Computed values

When CsCr2F11 in I222 is calculated with r²SCAN+U, the atomic volume is 17 Å³ per atom.
When Ba2SiS4 in P21/m is calculated with GGA-PBE, the net magnetization is 0.0 μB/atom.